Calculations on the Rh-Pt compound Rh5Pt (space group No. 65) with r2SCAN meta-GGA yield an incompressibility of 281 GPa.
With r2SCAN meta-GGA, we obtain for SrAuO2 (strontium gold oxide) (space group No. 12) an average volume per atom of 15.8 Å^3/atom.
Calculations on the (11-20) surface plane of Zr-Mn-Ni compound Zr2Mn3Ni (space group No. 166) with r2SCAN meta-GGA yield a specific surface energy of 1.96 J m-2.
Calculations on Y16Hf8ON23 (space group Immm) (no spin) with r2SCAN meta-GGA yield an average volume per atom of 13.4 Å^3/atom.
Calculations on the (100) surface of Hf4Cd2N (space group Fd-3m) with r2SCAN+rVV10 yield a specific surface energy of 1.76 J m-2.
Calculations on CoCd4Zn3Sn8Sb16 (space group I-4) with r2SCAN+rVV10 (remark: the magnetic order is undecided) yield a max. atomic moment of 2.09 μ_B, a μ0M of 0.03 T and a magnitude of the spin polarisation P at the Fermi energy of 14 %.
With r2SCAN+rVV10, we obtain for the Mn-Ga compound MnGa2 (space group No. 123) an energy of the lowest non-ferromagnetic order relative to the ferromagnetic state of -35 meV per magnetic atom.
With an estimate of Ce³⁺'s light (r2SCAN+U ΔSCF and a learned potential's force constants, scaled to measurement), we obtain for SrHfO3 (strontium hafnium oxide) (space group No. 148) an estimated Ce³⁺ 5d→4f emission energy of 3.29 eV.
Calculations on NbGeSb (space group No. 129) with r2SCAN+rVV10 yield a density of 8.39 g/cm^3, an energy above the convex hull of competing phases of -50 meV atom⁻¹, an atomization energy per atom of 4.95 eV atom⁻¹ and a DOS(EF) of 0.22 per eV per atom.
Calculations on ilmenite-type MnGeO3 (space group R-3) with r2SCAN+U+rVV10 yield a density of 5.61 g/cm^3 and an energy above the convex hull of competing phases of -17 meV atom⁻¹. As measured, MnGeO3 (orthopyroxene, Pbca) has a density of 4.777 g/cm³ (calculated from lattice constants, X-ray diffraction).
Calculations on ordered Sr0.25Ca0.75O(021) (space group No. 65) with the study of adsorption in HSE06 (starting from r2SCAN's structures) yield a HSE06 adsorption energy of F of 0.98 eV.
Calculations on Zr3FeSi3 (zirconium iron silicide) (space group No. 12) with r2SCAN meta-GGA yield an equilibrium crystal shape (ECS) elongation of 1.05, a particle flatness (Wulff model) of 1.01, a percentage of total facet area from the dominant form in the equilibrium morphology of 15 %, an average surface energy γ_avg of the Wulff particle of 1.967 J m-2, a formation energy at a particle size of 5 nm of -0.595 eV atom⁻¹ and a Wulff shape sphericity Ψ of 0.95.
With HSE06+D3, we obtain for MgZn2As2 (space group P-3m1) a computed minimum vertical gap between the valence and conduction bands of 1.64 eV, a computed Eg^SOC of 0.67 eV, a density of 5.57 g/cm^3 and an energy above the convex hull of competing phases of -46 meV atom⁻¹.
Calculations on AlTa2O6 (space group P42/mnm) with DFT (PBEsol) yield a ΔEf of -2.87 eV atom⁻¹.
With r2SCAN+rVV10, we obtain for rock-salt CdTe a ΔEf of -0.40 eV atom⁻¹. Experimentally, CdTe (F-43m) has a formation enthalpy of -102 kJ/mol (298 K).
With r2SCAN+rVV10, we obtain for SmBiO2Br2 (space group No. 99) an interlayer slip barrier per unit area of 12.01 meV/Å^2 and a barrier height for layer gliding (at the higher-barrier gap where there are two) of 12.01 meV/Å^2.